Simulation summary

1. La0.125Y0.875ScO3 (Pnma), random alloy: HSE06 calculated band-gap energy (incl. SOC) 6.14 eV, calculated bowing constant of the band gap 1.17 eV
2. Nd4Ni3O8 (105) (I4/mmm, no. 139), outermost layer half a plane of Nd2O, subsurface Ni: r2SCAN+U outward shift δz of outer Nd atoms with respect to mid-slab -0.06 Å, outward shift δz of outer O atoms with respect to mid-slab -0.04 Å
3. CaNi4Sn2 (I4/mcm, no. 140), dilute limit of Cu doping: r²SCAN (remark: it replaces Ni) ΔH_soln (at solute saturation) 0.07 eV, ΔV on adding the solute 2.0 Å³ per solute atom
4. wurtz-stannite Li2CdSnS4, Li_Sn center, under the most favorable growth conditions for the defect: r2SCAN with HSE06 band edges formation energy for E_F in the middle of the band gap 2.45 eV
5. cubic Laves phase YRh2 (100), outermost layer half a plane of Y, subsurface 2 Rh: r²SCAN outward shift δz of outer Y atoms with respect to mid-slab -0.24 Å
6. Pt2HfSi (100) (Cmcm, no. 63), outermost layer Pt2HfSi, subsurface Pt2HfSi: r²SCAN outward shift δz of outer Pt atoms with respect to mid-slab -0.15 Å, outward shift δz of outer Si atoms with respect to mid-slab 0.28 Å, outward shift δz of outer Hf atoms with respect to mid-slab -0.28 Å
7. Cu2GaAlO4 (P-3m1), Cu on Ga's site, in the growth that favours it most: r2SCAN with HSE06 band edges (remark: further charges may be stable) formation energy for E_F in the middle of the band gap 0.33 eV
8. EuFe4P12 (Im-3), (110) surface, ending in 2 P over Fe2P2: r²SCAN electron work function 5.02 eV
9. SrMo0.5Ru0.5O3 (Pm-3m, no. 221), random-alloy phase: r2SCAN+U mean abs. μ_spin in Ru spheres 0.77 μ_B, mean abs. μ_spin in Mo spheres 0.79 μ_B
10. Cu(OH)F (P21/c, no. 14): HSE06 calculated single-layer band gap 4.35 eV
11. BaMo0.7Zr0.3(PO4)2 (P-1, no. 2), random-alloy phase: r2SCAN+U average volume per atom 14.4 Å³/atom
12. AsS2 (C2): HSE06 calculated single-layer band gap 3.12 eV
13. Ag2GeS3 (010) (Cc, no. 9), outermost layer S, subsurface GeS: r²SCAN surface energy γ 0.38 J/m2
14. koechlinite (Bi2MoO6), (110) surface, outermost layer O, subsurface BiO2: r²SCAN surface LUMO depth below the bulk conduction band minimum 0.15 eV, isotropic part of the surface stress tensor (positive for tension) -0.4 N/m
15. MgBeSn2P4 (I-4, no. 82), V_Be center: r2SCAN with HSE06 band edges E(+2/+1) - E_VBM 0.38 eV, E_CBM - E(+2/+1) 1.50 eV, E(+1/0) - E_VBM 0.68 eV, E_CBM - E(+1/0) 1.20 eV, E(0/-2) - E_VBM 1.03 eV, E_CBM - E(0/-2) 0.85 eV
16. NdRh2Si2 (001) (I4/mmm, no. 139), outermost layer Nd, subsurface Si and, on the other side, outermost layer Si, subsurface 2 Rh: r²SCAN average surface energy 1.53 J/m2, mean surface stress (f_xx + f_yy)/2 (tension positive) 0.5 N/m
17. MgHg3Te4 (P-43m, no. 215), Ni_Mg center: r2SCAN+rVV10 with HSE06 band edges number of unpaired electrons in the +1 charge state 3, number of unpaired electrons in the 0 charge state 2, number of unpaired electrons in the -1 charge state 1
18. lapieite (CuNiSbS3), Ni_Sb center: r2SCAN with HSE06 band edges (remark: further charges may be stable) E(0/-1) - E_VBM 0.68 eV, E_CBM - E(0/-1) 0.74 eV
19. DyPSe3S (P-1), Se vacancy, site 2i at 0.07 0.04 0.73: r2SCAN+rVV10 with HSE06 band edges (remark: further charges may be stable) zero-phonon energy for electron capture at a centre of charge +1 1.65 eV, lattice reorganization energy λ (e⁻ capture, initial q = +1) 0.53 eV, average phonon energy for electron capture in charge state +1 27 meV, lower bound on the electron–phonon coupling strength (Huang–Rhys S) for electron capture at defect charge +1 19.5, classical ΔE_b for nonradiative electron capture at charge +1 0.58 eV, free-to-bound emission peak (radiative electron capture, initial q = +1) 1.11 eV
20. HgGa4P4Se (R3m, no. 160), V_P center, site at 0 0 0.05, multiplicity 3, Wyckoff letter a: r2SCAN with HSE06 band edges (remark: further charges may be stable) E(+1/0) - E_VBM 0.41 eV, E_CBM - E(+1/0) 1.22 eV, E(0/-1) - E_VBM 0.99 eV, E_CBM - E(0/-1) 0.64 eV, E(-1/-2) - E_VBM 1.45 eV, E_CBM - E(-1/-2) 0.18 eV
21. Hf3ZrGa2 (Fmm2, no. 42): r²SCAN average volume per atom 19.8 Å³/atom
22. K2LiInAs2 (Cmce, no. 64), V_As center, 8f lattice site located at 0, 0.1, 0.23: r2SCAN+rVV10 with HSE06 band edges (remark: further charges may be stable) zero-phonon line (ZPL) for hole capture at q = 0 1.04 eV, Franck–Condon shift for hole capture at charge 0 0.33 eV, average phonon energy ⟨ħω⟩ for hole trapping at a defect of charge 0 19 meV, lower-bound estimate of the Huang–Rhys parameter S for hole trapping in charge state 0 17.5, classical hole capture barrier from the configuration coordinate diagram (initial charge 0) 0.39 eV, peak photon energy emitted if hole capture by the 0 charge state is radiative 0.72 eV
23. KClO3 (Pnma), (011) surface, ending in O over O and Cl: r²SCAN position of filled surface states above the valence band edge 0.15 eV, isotropic part of the surface stress tensor (positive for tension) 0.3 N/m
24. pseudocubic Si3P4 (110) (P-43m, no. 215), outermost layer P, subsurface 2 Si, from the bulk band edges: HSE06 ionization potential (IP) 5.35 eV
25. AgZnPO4 (P21/c), F on O's site, site 4e at 0.07 0.12 0.19, in the growth that favours it most: r2SCAN with HSE06 band edges formation energy for E_F in the middle of the band gap 1.42 eV
26. BaPtF6 (R-3m): r²SCAN convex hull distance ΔE_hull 5 meV atom⁻¹, cohesive energy 4.29 eV per atom, volumetric mass density 6.31 g/cm³, formation energy with SOC -2.688 eV per atom
27. Cu2GeS3 (Imm2, no. 44), Al_Ge center, under the most favorable growth conditions for the defect: r2SCAN with HSE06 band edges charge-state 0 formation energy (E_F at the VB maximum) 0.69 eV, charge-state -1 formation energy (E_F at the VB maximum) 0.72 eV
28. PtSbS (P213), (110) surface, ending in S over Pt2SbS: r²SCAN outward shift δz of outer S atoms with respect to mid-slab -0.06 Å
29. B-phase VO2 (001), outermost layer O, subsurface V: r²SCAN electron work function 6.04 eV [lab value: VO2 (P21/c): work function 4.81 eV]
30. WO2 (P42/mnm), O and W on each other's sites, charge: 0: r2SCAN+U energy cost of swapping two nearby atoms 10.56 eV
31. BaMg2Ti2O7 (110) (Imm2, no. 44), outermost layer half a plane of Ba, subsurface O: r²SCAN average surface energy 1.00 J/m2, position of filled surface states above the valence band edge 0.12 eV, mean surface stress (f_xx + f_yy)/2 (tension positive) 2.4 N/m
32. huntite CaMg3(CO3)4, hole trapped by its own lattice distortion: r²SCAN trapping energy 1.09 eV, trap level above the valence band edge 2.35 eV, strain energy of the distorted lattice 1.26 eV, hopping barrier 0.53 eV